DFT results

[r²SCAN with HSE06 band edges] ordered ZnSe₀.₈₇₅S₀.₁₂₅ (No. 216), Fe_{Zn} defect, at (0.62, 0.62, 0.62), Wyckoff 16e, for the growth condition that minimizes the defect's E_f: E_form (EF at midgap) = 0.31 eV